Calculated properties

Q: What does GGA-PBEsol give for InAlSb2 (space group P3m1, trigonal) (in the GaAlSb2 lattice) (remark: doubtful)?
A: The mean electron effective mass is 0.13 m_e.

Task: estimate the rev-vdW-DF2 result for orthorhombic germanium monosulfide (space group Pnma, orthorhombic) (biaxially strained by +2% in the (100) plane) (remark: doubtful).
Answer: mean electron effective mass 0.30 m_e

Task: estimate the DFT-LDA result for Ba3SeTe2 (space group P-6m2, hexagonal).
Answer: mean electron effective mass 0.52 m_e

Q: What does WC give for arsenopyrite iron arsenic sulfide (+6.75% [100]/[010] shear strain) (remark: doubtful)?
A: The mean electron effective mass is 0.76 m_e.

Q: What does r²SCAN give for GeSn2N4 (space group Pm, monoclinic)?
A: The mean electron effective mass is 0.16 m_e.

Q: What does r²SCAN give for In2GaAlO6 (space group P-6m2, hexagonal) (at p = 4 GPa)?
A: The mean electron effective mass is 0.27 m_e.

Task: estimate the DFT-LDA result for BaPbZr2O6 (space group Pmm2, orthorhombic) (uniaxial ε_[001] = +3%, ε⊥ = 0).
Answer: mean electron effective mass 0.66 m_e

Q: What does GGA-PBEsol give for YSc2AlN4 (space group Cm) (-1.5% biaxial strain in the (100) plane) (remark: doubtful: the gap is so narrow that the bands may be inverted)?
A: The mean electron effective mass is 0.24 m_e.

Q: What does GGA-PBEsol give for Ga2Al2AsSb3 (space group P-4m2, tetragonal)?
A: The mean electron effective mass is 0.15 m_e.

Task: estimate the GGA-PBEsol result for Zn5S3SeTe (space group Imm2, orthorhombic) (biaxially strained by -0.5% in the (001) plane).
Answer: mean electron effective mass 0.13 m_e

Q: What does r²SCAN give for Pb2ZrHfO6 (space group P4mm, tetragonal) (in the Pb2ZrTiO6 lattice)?
A: The mean electron effective mass is 0.34 m_e.

Q: What does r²SCAN give for Al2ScInN4 (space group P2/m) (+2.4% uniaxial strain along [001], other dimensions held) (remark: doubtful)?
A: The mean electron effective mass is 0.59 m_e.

Task: estimate the AM05 result for In2ScAlN4 (space group Cm, monoclinic).
Answer: mean electron effective mass 0.20 m_e

Task: estimate the PBEsol+D3(BJ) result for Cs2LiBiCl6 (space group P4/mmm, tetragonal).
Answer: mean electron effective mass 0.21 m_e

Q: What does rev-vdW-DF2 give for CdZnBr4 (space group P2/m)?
A: The mean electron effective mass is 0.25 m_e.

Task: estimate the GGA-PBE result for SnSiO4 (space group C2, monoclinic) (+2.4% biaxial strain in (010), no Poisson relaxation).
Answer: mean electron effective mass 0.64 m_e